First-principles data

crystal & space group & theory & remark & result \\
\hline
orthorhombic Fe$_2$B$_7$ & Pbam & DFT-r2SCAN & the magnetic order is undecided & largest atomic moment 1.25 μB; magnetisation 0.00 T; size of the spin polarisation at Fermi level 0.00 %; lead of parallel spins over the best other order -27 meV per magnetic atom \\
monoclinic Ti$_3$CO (110) surface & C2/c & DFT-r2SCAN & - & surface energy 1.83 J/m2 \\
L12 Cu$_3$Pd & - & DFT-r2SCAN & - & density 9.96 g/cm³; energy above competing phases -11 meV/atom; cohesive energy 4.04 eV/atom; states at Fermi level 0.37 per eV per atom \\
wurtzite mercury(II) sulfide (21$\bar{3}$0) surface & - & r2SCAN+rVV10 & - & surface energy 0.29 J/m2 \\
tetragonal phosphonium bromide (110) surface & P4/nmm & r2SCAN+rVV10 & - & surface energy 0.40 J/m2 \\
monoclinic sodium cyanate & Cm & DFT-r2SCAN & - & formation energy -1.04 eV/atom \\
V2OF8 & P2/c & DFT-HSE06 & - & computed band gap 4.00 eV \\
tetragonal Ru$_2$TiHf & P4/mmm & DFT-r2SCAN & - & volume 15.7 Å³/atom \\